At the r²SCAN level, CuIrS2(100) (P2/m) (17.7 Å film) shows a surface energy per unit area of 0.95 J m⁻².
At the HSE12s+SOC level, a slab model of the (100) surface of ScTe4 (about 13 Å thick) (remark: doubtful: this k-mesh is coarse for a metal) shows an EA of 4.81 eV.
At the GGA-PBEsol level, the (100) surface of SrRh2Sn2 (P4/nmm) (6.8 Å film) shows a surface energy per unit area of 1.08 J m⁻².
At the GW (G₀W₀@r²SCAN) level, a Sb substitutional on Bi (Sb(Bi)) in AgBiSe3Sr (P21/m) (1 in 4) shows a theoretical widest gap in the density of states around E_F of 1.449 eV and a theoretical gap between the highest occupied and lowest unoccupied levels of 1.449 eV.